Within HSE06 hybrid DFT, LiNbO3-type zinc metatitanate is found to have a theoretical largest energy gap near the Fermi level of 4.556 eV and a theoretical gap between the highest occupied and lowest unoccupied levels of 4.556 eV. In experiments on ZnTiO3 (R-3), the band gap is 3.06 eV.